Computed values

| formula | symmetry | case | theory | result |
|---|---|---|---|---|
| TaNb2Ni2Al7 | Cm | - | BEEF-vdW | density of states within about 0.4 eV of the Fermi level 0.626 states/eV per atom |
| ScIn2S4 | Imma | +3% shear strain between [100] and [001] | GGA-PBEsol | density of states within about 0.4 eV of the Fermi level 0.396 states/eV per atom; energy relative to the unstrained cell 1.620 meV/atom; shear stress 0.760 GPa |